Calculated properties

Within DFT (PBEsol), the (101̄0) face of Cd₂ZnS₃ (space group P6₃mc) (10.4 Å thick film) is found to have an ionization energy of 5.84 eV.
Within DFT (LDA), the (010) face of ordered Cs₀.₂Rb₀.₈Br (space group Immm) (10.4 Å thick film) is found to have an ionization energy of 5.96 eV.
Within r2SCAN+SOC, the (001) face of TiSe₂ (space group Fd3̄m) (5.0 Å thick film) is found to have an ionization energy of 5.80 eV.
The (100) face of ordered CdS₀.₂Se₀.₈ (space group Immm) (3.9 Å thick film) was studied in DFT (PBEsol), where its ionization energy equals 5.58 eV.